First-principles data

## monoclinic NiSrNa3Ge (P21/m)
DFT-r2SCAN results
remark: the magnetic order is undecided
magnetic moment: 0.0 μB/atom

## kotoite (Mg3B2O6)
DFT-r2SCAN results
calculated least direct gap: 6.52 eV

## orthorhombic HgBa2P2 (Ibam), temperature: 300
Boltzmann equation in PET-MAD, on a structure that the potential relaxed and DFT didn't results
mean lattice thermal conductivity at 300 K by the Boltzmann equation in a learned potential: 0.67 W/(m K)
lattice thermal conductivity in its best direction at 300 K by the Boltzmann equation in a learned potential: 0.78 W/(m K)
lattice thermal conductivity in its worst direction at 300 K by the Boltzmann equation in a learned potential: 0.62 W/(m K)
ratio of the best direction's lattice thermal conductivity to the worst's at 300 K by the Boltzmann equation in a learned potential: 1.25
mean lattice thermal conductivity with one isotope of each element at 300 K by the Boltzmann equation in a learned potential: 0.67 W/(m K)
mean width of the phonons, as a share of their frequency, at 300 K by the Boltzmann equation in a learned potential: 6.1 %

## rhombohedral double perovskite BiBa2SbO6
a calculation of effective masses (r2SCAN on HSE06's structure, without spin-orbit coupling) results
mean hole mass in r2SCAN: 0.82 mₑ
density-of-states mass of the electrons: 0.78 mₑ
electron mass in the lightest direction: 0.37 mₑ
electron mass in the heaviest direction: 0.39 mₑ
electrons' distance to the next band at their edge: 2.47 eV
density-of-states mass of the holes: 3.02 mₑ

## trigonal Cs2SO4 (P-3m1)
DFT-r2SCAN results
formation energy: -2.0 eV/atom
experiment: Cs2SO4 (Pnma): formation enthalpy = -339.38 kcal/mol (298 K)

## Zr3V2Sn3B (P63/mcm)
DFT-r2SCAN results
largest atomic moment: 2.02 μB
magnetisation: 0.00 T
size of the spin polarisation at Fermi level: 0.0 %
lead of parallel spins over the best other order: -233 meV per magnetic atom

## orthorhombic ordered Ge0.5Si0.5O2 (Cmcm)
DFT-r2SCAN results
volume: 10 Å³/atom

## cubic ZnCuZrSc (F-43m)
DFT-r2SCAN results
volume: 18 Å³/atom